crystal  symmetry  case  functional  result
MgZnO2  P-4m2  +1.2% biaxial strain in the (001) plane  MACE-MPA-0 (machine-learned potential)  strain energy per atom 1.007 meV/atom; average in-plane normal stress (+ tensile, − compressive) 1.077 GPa
silicon carbide (SiC)  R-3m  -0.8% uniaxial strain along [11-20]  GGA-PBE  strain energy per atom 0.977 meV/atom; uniaxial stress (+ tensile, − compressive) -3.519 GPa